DFT results

Crystal & Symmetry & Theory & Remark & Enthalpy of formation [eV/atom] \\
\hline
Ti6P2O & C2/m & PBEsol & - & -1.42 \\
Y₃Au₂Zn₃ & No. 63 & PET-OMAD-S (machine-learned potential) & - & -0.60 \\
Tl₂HgGeTe₄ & No. 121 & r²SCAN+SOC & doubtful: it includes the strain energy of another functional's geometry & -0.22 \\
SrCaMg₂Ag₄ & No. 25 & MS1 & doubtful: it includes the strain energy of another functional's geometry & -0.28 \\